Formula  Space group  Method  Mean Tc spin magnetic moment including the spin polarization it induces [μ_B]
Sr3Tc2O7  I4/mmm  r2SCAN meta-GGA  2.58